Calculated properties

Formula; Space group; Functional; Result
Ca₂PdCuP₂; P-6m2, No. 187; GGA-PBEsol; cell volume per atom 18.7 Å^3/atom
LaAgCdAs₂; P3m1, No. 156; HSE; electron effective mass m* 0.14 m_e